DFT results

Within GW (G0W0 from r²SCAN), a Zn_{Ti} center in geikielite (MgTiO3) (1/8 substitution) is found to have a calculated width of the largest electronic gap close to EF of 3.919 eV and a calculated highest occupied to lowest unoccupied eigenvalue gap of 1.352 eV. In the lab, undoped MgTiO3 (R-3) shows a band gap of 3.7 eV (298 K).
Within DFT-r2SCAN, a neutral Mg_{i} center in Ca2MgNi4Sb3 (P-4m2, no. 115) (30-site supercell) is found to have a DOS near EF (about ±0.4 eV) of 0.442 states/eV per atom.
Within HISS, the (11-20) surface plane of ordered Rb0.5K1.5NaAs (P3m1, no. 156) (5.3-Å-thick slab) is found to have a calculated min. direct gap of 0.683 eV.
Within DFT-r2SCAN, ordered Zr0.6Ti0.4O (C2/m, no. 12) (remark: doubtful: the average over energy may be far from the value at the Fermi level itself, and can even change the other way) is found to have a DOS near EF (about ±0.4 eV) of 0.387 states/eV per atom.
A Cd_{Au} center (site 1 of 3) in Y4Au3Al (Pmm2, no. 25) (1/12 substitution) was studied in DFT-PBEsol, where its DOS near EF (about ±0.4 eV) equals 0.850 states/eV per atom.
The (010) surface plane of Sr2PbO4-type Cd2SnO4 (9.9-Å-thick slab) was studied in DFT-HSE06, where its E_vac − E_VBM equals 6.65 eV.
Bi2C3N6 (R-3c) was studied in DFT-HSE06, where its crystal density equals 4.494 g/cm³, its average nearest-neighbor distance equals 1.431 Å, its unit cell dimension a equals 6.828 Å, its lattice parameter c equals 29.54 Å and its average bond length from Bi to its 6 closest atoms equals 2.445 Å.
The (101) surface plane of FeAuZn (P4/nmm, no. 129) (11.3-Å-thick slab) was studied in DFT-HSE06, where its DOS near EF (about ±0.2 eV) equals 0.339 states/eV per atom and its max. atomic spin moment ms equals 3.217 Bohr magnetons.
Within rMS-RPBEl, a Pt_{Mn} center in Sr3MnN3 (Cmcm, no. 63) (1/4 substitution) is found to have a net spin magnetic moment per cell of 0.999 Bohr magnetons and a max. atomic spin moment ms of 1.405 Bohr magnetons.
Sr2CaTcO6 (I4/m, no. 87) was studied in DFT-r2SCAN, where its DOS near EF (about ±0.4 eV) equals 0.538 states/eV per atom.
A Sc_{Zr} center in Zr2RhPt3Si4 (P-4m2, no. 115) (1/8 substitution) was studied in DFT-PBEsol, where its DOS near EF (about ±0.4 eV) equals 0.265 states/eV per atom.
Within PBEsol+SOC, Mn substituting for Pt in PtIn2 (Fm-3m) (1 in 8) is found to have a DOS near EF (about ±0.4 eV) of 0.440 states/eV per atom, a net spin magnetic moment per cell of 3.277 Bohr magnetons, a max. atomic spin moment ms of 3.258 Bohr magnetons and a maximum absolute local orbital moment of 0.030 Bohr magnetons.
Within DFT-PBEsol, ordered In0.375Ga0.25Al0.375As (Cm, no. 8) is found to have a calculated highest occupied to lowest unoccupied eigenvalue gap of 0.176 eV and a calculated width of the largest electronic gap close to EF of 0.270 eV.
Within DFT-PBEsol, V4Mo3Co (P4/mmm, no. 123) is found to have a DOS near EF (about ±0.4 eV) of 0.940 states/eV per atom, a spin polarization around the Fermi energy of 8.26 % and a max. atomic spin moment ms of 0.889 Bohr magnetons.
Within HSE06+D3, a freestanding sheet of AsSeCl (C2/m, no. 12) (1 layer thick) is found to have an electron band mass of 0.48 m_0.
Within DFT-r2SCAN, the (110) surface plane of Ti8Zn (I4/mmm, no. 139) (12.2-Å-thick slab) is found to have a work function Φ of 4.02 eV.
Within DFT-PBEsol, a Ge_{C} center in CV2 (P-3m1, no. 164) (1/9 substitution) is found to have a substitution energy of 4.55 eV.
Sc2PdCu (P4/mmm, no. 123) was studied in DFT-r2SCAN, where its DOS near EF (about ±0.4 eV) equals 0.690 states/eV per atom.
Within DFT (LDA), the (11-20) surface plane of ordered Ga0.75Al0.25N (R3m, no. 160) (7.9-Å-thick slab) is found to have an electron affinity (EA) of 4.26 eV.
Within HISS, a Co_{Zn} center in ilmenite-type ZnGeO3 (doped with 25% cobalt) is found to have a calculated width of the largest electronic gap close to EF of 5.273 eV, a calculated highest occupied to lowest unoccupied eigenvalue gap of 5.273 eV, a net spin magnetic moment per cell of 3 Bohr magnetons and a max. atomic spin moment ms of 2.692 Bohr magnetons.
Within DFT-r2SCAN, a neutral O_{i} center in RuCuAl3 (I4mm, no. 107) (25-site supercell) is found to have a DOS near EF (about ±0.4 eV) of 0.236 states/eV per atom.
Nb5B2P (I4/mcm, no. 140) was studied in DFT-r2SCAN, where its DOS near EF (about ±0.4 eV) equals 0.262 states/eV per atom.
SnS2 (R-3m, no. 166) was studied in HSEsol, where its calculated width of the largest electronic gap close to EF equals 2.176 eV and its calculated highest occupied to lowest unoccupied eigenvalue gap equals 2.176 eV. Measurements on SnS2 (hexagonal, P-3m1) find a band gap of 2.3 eV.
Within DFT-PBEsol, the (10-10) surface plane of TiTaAl (P6_3/mmc, no. 194) (15.8-Å-thick slab) is found to have a work function Φ of 3.96 eV.
A neutral Li interstitial in Cu2MnSiSe4 (I-42m) (32-atom cell, from the pure elements) was studied in DFT-PBEsol, where its formation energy equals -0.49 eV.
Within DFT-r2SCAN, the (110) surface of MnPdAl2 (P4/mmm) (8.0 Å film) is found to have a DOS near EF (about ±0.2 eV) of 0.400 states/eV per atom, a spin polarization around the Fermi energy of -37.09 % and a max. atomic spin moment ms of 3.405 Bohr magnetons.
Within EAM (force field), Co3PdNi3 (I4mm, no. 107) is found to have a bulk elastic modulus of 170 GPa.
Within DFT-r2SCAN, a Pb_{Al} center (next to 3 Al, 12 Fe and 1 Nb) in NbFe8Al3 (P3m1, no. 156) (1/9 substitution) is found to have a DOS near EF (about ±0.4 eV) of 0.627 states/eV per atom, a spin polarization around the Fermi energy of -15.29 %, a net spin magnetic moment per cell of 52.06 Bohr magnetons and a max. atomic spin moment ms of 2.567 Bohr magnetons.
Within DFT-r2SCAN, a Lu_{W} center (12-fold site) in beta-W (1/32 substitution) is found to have a DOS near EF (about ±0.4 eV) of 0.495 states/eV per atom.
Within DFT-PBEsol, Pd2NiSn4 (R-3m, no. 166) is found to have a calculated electronic band gap of 0.00 eV.
The (100) surface of BaZn2AlSn (I4mm) (6.9 Å film) was studied in DFT-HSE06, where its DOS near EF (about ±0.2 eV) equals 0.360 states/eV per atom.
Within DFT (LDA), an Ir_{Mg} center in Mg2PN3 (Cmc2_1, no. 36) (1/12 substitution) is found to have a net spin magnetic moment per cell of 0.999 Bohr magnetons and a max. atomic spin moment ms of 0.566 Bohr magnetons.